Simulation summary

When VH2(111) on top of AlN(0001)A, lattice match 3 is calculated with r²SCAN+rVV10 (remark: this method failed a lab check: work of separation), the work of separation is 2.41 J m-2.

When Zr2Se(010) on top of PtCoO2(0001) is calculated with r²SCAN+rVV10, the work of separation is 5.84 J m-2, the shortest interatomic distance across the interface is 2.37 Å and the contact potential is -1.59 eV.

We ran r²SCAN+rVV10 on SrO(100) on top of Sr3V2O8(01-12) and found that its work of separation is 0.706 J m-2, its shortest interatomic distance across the interface is 2.43 Å and its potential step due to the interface dipole is -0.376 eV.

When P63mc AlN(11-20) on R-3m KDyS2(10-14) is calculated with r²SCAN+rVV10, the work of separation is 0.875 J m-2, the shortest interatomic distance across the interface is 2.33 Å and the potential step due to the interface dipole is 0.831 eV.

We ran r²SCAN+rVV10 on AgBr(100) on top of perovskite CaSnO3(010) and found that its work of separation is 1.12 J m-2, its shortest interatomic distance across the interface is 2.32 Å and its potential step due to the interface dipole is -0.103 eV.

When Sc2O3(110) on top of BeTe(110) is calculated with r²SCAN+rVV10, the work of separation is 0.673 J m-2, the shortest interatomic distance across the interface is 1.49 Å and the potential step due to the interface dipole is -1.36 eV.

When R-3m BaGeF6(10-10) on Pbca HfO2(010) is calculated with r²SCAN+rVV10, the work of separation is 0.927 J m-2, the shortest interatomic distance across the interface is 2.20 Å and the potential step due to the interface dipole is -0.504 eV.

When P63/mmc GaS(0001) on F-43m BN(110) is calculated with r²SCAN+rVV10, the work of separation is 0.269 J m-2, the shortest interatomic distance across the interface is 3.34 Å and the potential step due to the interface dipole is 0.0534 eV.

We ran r²SCAN+rVV10 on Ta(110) on MgF2(101) (remark: this method failed a lab check: a work of adhesion's change between two substrates) and found that its work of separation is 0.800 J m-2, its W_ad (capped at 2γ_metal) is 0.804 J m-2 and its contact angle (CA) is 136 deg.

When IrO2(101) on top of RuO2(101), lattice match 3 is calculated with r²SCAN+rVV10, the work of separation is 4.16 J m-2, the shortest interatomic distance across the interface is 1.98 Å and the contact potential is 0.0249 eV.

When Fm-3m SrCl2(110) on Ama2 Sr2SnS4(010) is calculated with r²SCAN+rVV10, the work of separation is 0.512 J m-2, the shortest interatomic distance across the interface is 2.90 Å and the potential step due to the interface dipole is -0.680 eV.

We ran r²SCAN+rVV10 on Fm-3m CaF2(111) on P3121 BiPO4(0001) and found that its work of separation is 0.926 J m-2, its shortest interatomic distance across the interface is 2.25 Å and its potential step due to the interface dipole is -1.04 eV.